{"compound": "amorphous In-Ga-O with In:Ga = 3:1", "system": "Ga atom (bonded to 4 O at 1.85 to 1.90 Å), defect-free, quenched sample 8", "method": "LAK on r²SCAN geometries", "remark": "such values missed their lab check; a learned potential made the glass", "quadrupole coupling C_Q of ⁷¹Ga [MHz]": 21.5}
{"compound": "amorphous Ga-Zn oxide (Ga:Zn = 1:1)", "system": "Ga atom (bonded to 4 O; 2.94 Å from the defect) at an O vacancy (charge +2; the missing O was bonded to 2 Ga and 1 Zn; nearest metals Zn at 2.5 Å, Ga at 2.9 Å, Ga at 2.9 Å, Zn at 2.9 Å and Ga at 3.1 Å)", "method": "r2SCAN", "remark": "such values missed their lab check; a learned potential made the glass; includes a lasting rearrangement of the glass", "quadrupole coupling C_Q of ⁷¹Ga [MHz]": -33.8, "field-gradient asymmetry η": 0.88}
{"compound": "amorphous In-Ga-O with In:Ga = 1:5", "system": "Ga atom (bonded to 5 O at 1.83 to 2.05 Å), defect-free, quenched sample 7", "method": "LAK on r²SCAN geometries", "remark": "such values missed their lab check; a learned potential made the glass", "quadrupole coupling C_Q of ⁷¹Ga [MHz]": 20.6}
{"compound": "amorphous Ga-Zn-O with Ga:Zn = 1:2", "system": "Ga atom (with a share of the trapped electrons; neighbours O at 1.88, 1.95 and 1.97 Å; nearest metal Zn at 2.40 Å; 5.83 Å from the defect) at interstitial H (charge -1; as a hydroxyl; nearest metals Zn at 2.2 Å, Zn at 2.4 Å, Zn at 2.5 Å, Zn at 2.6 Å and Zn at 2.7 Å)", "method": "r2SCAN", "remark": "such values missed their lab check; a learned potential made the glass; metals trap two of the electrons, and in HSE06 such forms are almost never as stable as charge +1; includes a lasting rearrangement of the glass", "quadrupole coupling C_Q of ⁷¹Ga [MHz]": -31.1, "field-gradient asymmetry η": 0.51}